According to r2SCAN meta-GGA, Ba2Sr7 (P-3m1) has an energy of formation of -0.02 eV per atom.

According to r2SCAN meta-GGA, MgMoNi14 (P4/mmm) has a resistivity times mean free path along worst axis of 21.9 ×10⁻¹⁶ Ω m² and a spin polarisation of current of 30 %.